- MgZn<sub>6</sub>O<sub>7</sub> in No. 160, biaxially strained by +3% in the (0001) plane: PBEsol+D3(BJ) calculated lowest direct band-gap energy E<sub>dir</sub> 0.901 eV